{"formula": "Rb2MnBr4", "sg": "Fmmm, no. 69", "xc": "PBEsol+DMFT", "largest screened d-shell local moment in the paramagnetic phase [Bohr magnetons]": 4.853, "maximum equal-time d-shell moment [Bohr magnetons]": 4.868}
{"formula": "Ti3Pd5", "sg": "P4/mmm, no. 123", "xc": "AM05", "N(E) within ~0.2 eV of EF [states/eV per atom]": 0.705}